Calculated properties

HSE06 on r²SCAN geometries predicts that the O atom (of those within 4 Å) whose 1s level changes most at an O vacancy holding two H (charge 0) in amorphous In2O3 (remark: such values missed their lab check; a learned potential made the glass; some sites aren't minima in HSE06; some sites include a lasting rearrangement of the glass) has an absolute value of C_Q(¹⁷O), averaged over 7 sites of 3.47 MHz, a minimum magnitude of the ¹⁷O quadrupolar coupling constant C_Q over 7 sites of 1.71 MHz, a highest absolute value of C_Q(¹⁷O) across 7 sites of 5.79 MHz, a 1σ width of the distribution of oxygen-17 quadrupolar coupling (C_Q) magnitudes over 7 sites of 1.31 MHz, a ⟨abs(C_Q)⟩ of ¹⁷O over 3 sites bonded to 3 In of 4.53 MHz and a ⟨abs(C_Q)⟩ of ¹⁷O over 4 sites bonded to 4 In of 2.68 MHz.
r²SCAN-D4//ωB97X-D3(BJ) predicts that the gas-phase oxidative addition CoCp(CO) + GeH4 → CoH(GeH3)Cp(CO) (remark: the same calculation in ωB97M-V missed its lab check on transition metals' reaction enthalpies) has an enthalpy of reaction at 298 K of -119.6 kJ mol⁻¹.
HSE06 ΔSCF on r²SCAN+rVV10 geometries predicts that a C atom (in C12H29N3Ta; bonded to N and 3 C) of the adsorbed product of the step O-H* + Ta(NtBu)(NEt2)3 → O-Ta(NtBu)(NEt2)2* + HNEt2 on amorphous InGaZnO4 with 6.9 OH per nm² (coverage 0.86 per nm²) (remark: its lab check passed, but had no case like this; one small patch, and a learned potential made the glass; the surface is metastable, as it has a lower form; the product may have lower forms) has a C 1s core-level binding energy (CLBE, from the surface's pre-adsorption vacuum level, aligned to one measured peak) of 290.41 eV.
LAK with a full core hole on r²SCAN geometries predicts that an O atom (neighbours Zn at 1.96 Å (which has 4 O), In at 2.03 Å (4 O), In at 2.07 Å (5 O)) in amorphous In-Ga-Zn oxide (In:Ga:Zn = 1:1:2) (defect-free, quenched sample 8, 1 eV broadening, energy scale calibrated to ZnO's measured peak) (remark: such values missed their lab check; a learned potential made the glass) has an onset energy of the oxygen K-edge NEXAFS spectrum at the 0.25 Mb level of 530.72 eV, a center of gravity of the O K-edge absorption from 528 to 548 eV of 538.25 eV, an O K-edge XAS peak position (1st of 3 peaks) of 532.6 eV, an energy position of oxygen K-edge XANES peak 2 of 3 of 538.2 eV and a hν at O K-edge XAS peak 3 of 3 of 545.2 eV.
DD-RSH-CAM gives a Pt<sub>Ga</sub> center in ordered Ga<sub>0.875</sub>Al<sub>0.125</sub>As in F-43m, cubic (an ordered alloy, on the 4a site with 4 As neighbours at a mean 2.46 Å) an emission FWHM at 300 K for electron capture in charge state 0 of 0.18 eV.
rev-vdW-DF2//r²SCAN+rVV10 predicts that the reaction H2S → SH* + H* (dissociative adsorption) on InAs(110) surface without adsorbates (1.57 nm² cell) (remark: not checked against measurements) has an energy of adsorption before reaction, with negative values for bound states of -0.69 eV, a reaction energy with the separated reactants as the zero of energy, to the product of 0.05 eV and a reaction energy at the most stable site found, from separated reactants to product of -0.68 eV.
DD-PBE0 on HSE06 geometries predicts that the (S<sub>O</sub> + Na<sub>i</sub>) complex in low quartz (SiO<sub>2</sub>) (charge 0, spin 1/2, about C1 symmetry) has an integrated spin density summed over all Na sites of 0.00 electrons, an integrated spin density summed over all O sites of 0.33 electrons, an integrated spin density summed over all S sites of 0.03 electrons and an integrated spin density summed over all Si sites of 0.64 electrons.
RPBE on rescaled rev-vdW-DF2 geometries predicts that substitutional Ir at a lattice site 2.3 Å below the stepped Ru(10-15) surface (remark: the same calculation in rev-vdW-DF2 missed its lab check on pure metals) has an Ir-for-Ru substitution energy vs. solid iridium and ruthenium of -0.10 eV and an E<sub>seg</sub> (vs. equivalent site 3.9 Å deep, negative when this site is preferred) of 0.10 eV.
PBE0-D3(BJ)/SMD//B3LYP-D4 predicts that the aqueous cleavage of the Ga-O bond of GaF2(H2O)-OGa(OH)2(H2O) (a cluster model of Ga2O3) by H3PO4 (3 further explicit waters, etchant at 1 mol/L, a path on which the metal first binds the new group) (remark: this method missed its lab check; the change with temperature is unreliable; the metal has fewer neighbors than in many solids, so may react far more easily than its film; the metal may hold too few waters; ωB97M-V's barriers on metals are below measured ones; forms with a further bridge, which can be much lower, were left out) has a per-bond log10 TST rate (rate in s⁻¹) for 1 M etchant at T = 80 °C of 7.9 and a per-bond log10 TST rate (rate in s⁻¹) for 1 M etchant at T = 160 °C of 8.7.
r²SCAN+rVV10 predicts that initially bare rutile TiO2(110), after replacing 7.8 O per nm² by S (1.15 nm² cell) (remark: from a provisional projection; sensitive to the slab's thickness) has a mean ICOHP in the starting surface of the titanium–oxygen back bonds that remain intact, surface Ti subsequently bonded to 2 added S of -4.01 eV and a final-state average ICOHP of the unbroken back bonds to O of surface Ti atoms having 2 added S neighbors of -3.98 eV.
hybrid DFT (HSE06) predicts that Os on Al's site in α-Al2O3 in R-3c (charge -2, spin 1/2, about C1 symmetry, nucleus: Os with 6 O at 2.08 to 2.39 Å, part of the defect and with the most spin) (remark: transition-metal guests' couplings missed their lab check; this charge is never the stable one; much of the isotropic part may be the PAW potential's error; the PAW potential made test molecules' isotropic parts too large; the orbital term is left out, and may be large; the isotropic part lacks core polarization; in a test radical the isotropic part was over 25% off the all-electron value) has a smallest-magnitude principal value of the ¹⁸⁹Os hyperfine tensor of 755 MHz, an osmium-189 hyperfine tensor eigenvalue with the second-largest absolute value of 763 MHz and a ¹⁸⁹Os A-tensor principal component (largest in magnitude) of 913 MHz.
rev-vdW-DF2//r²SCAN+rVV10 gives Ta(NMe2)5 adsorbed on Ge(100)-(2×1), with one H on each dimer atom (coverage 0.78 per nm², intact) (remark: not checked against measurements; at best metastable, as a reacted form is lower in r2SCAN+rVV10) a ΔE<sub>ads</sub> (negative means binding) of -0.73 eV.
r²SCAN+rVV10 gives planar-constrained hexagonal h-ZnO with 33.3% of the cations replaced by Mn (stress-free, one quasi-random Zn32Mn16O48 cell) (remark: not checked against measurements) a lattice parameter a of 3.477 angstrom and a c-axis lattice parameter of 4.446 angstrom.
DFT-PBEsol gives Au at the Σ9 (221)[1-10] symmetric tilt grain boundary in bcc Mo (one solute atom per 0.89 nm²) (remark: only its sign in r2SCAN was checked against measurements) a Rice-Wang change in work of separation per solute atom, solute at its most stable site on either fracture surface (negative if embrittling) of -0.90 eV.
DFT (r2SCAN) gives an O atom (bonded to 1 Ga and 3 Zn; 2.54 Å from the defect) at an O vacancy (charge 0; the missing O was bonded to 3 Ga; nearest metals Ga at 1.6 Å, Ga at 2.5 Å, Zn at 2.6 Å, Ga at 2.6 Å and Ga at 3.3 Å) in In-Ga-Zn oxide (amorphous, 1:3:2 metal atomic ratio) (remark: such values missed their lab check; a learned potential made the glass) a ¹⁷O quadrupolar coupling constant C_Q of -3.87 MHz and an EFG tensor asymmetry of 0.56.
RPBE on r²SCAN geometries gives Nb_Ru substitutional defect in amorphous Ru<sub>50</sub>Ta<sub>50</sub> (mean over sites) (remark: not checked against measurements; a learned potential made the glass; only 1 site gave a value; sites were chosen for an easy hop of the host's atom) a solute–vacancy binding energy for an adjacent Ru vacancy (positive = attraction) of -0.04 eV.